Simulation summary

Task: estimate the DFT (PBEsol) result for NaAgFBr (R3m) (remark: doubtful).
Answer: mean high-frequency relative permittivity 3.759 and directionally averaged long-wavelength refractive index 1.939

Q: What does DFT (PBE) give for Li2Ni12As7 (P-6)?
A: The formation enthalpy is -0.4 eV atom⁻¹.